{"compound": "α-cristobalite SiO2(101) with 4.9 single silanols per nm²", "system": "band of the bend of OH bonded to Hf and Si (mixed with the wag of NH2 bonded to Hf and N; one mode per cell) at the reacting site after the step O-HfCl3* + N2H4 → O-HfCl2(NHNH2)* + HCl (earlier: HfCl4 binds at O-H and loses Cl as HCl), 1.6 nm² cell", "method": "GGA-PBEsol", "remark": "such values missed their lab check in r2SCAN+rVV10; another conformer than in r2SCAN+rVV10; the product may have lower forms", "ω_harm [1/cm]": 1054}